We ran DFT (PBEsol) on GB self-diffusion in hcp Ti (along the (11-21)[1-100] symmetric tilt GB) (remark: the same calculation in r2SCAN missed its lab check) and found that its formation energy of the Ti vacancy is 1.59 eV.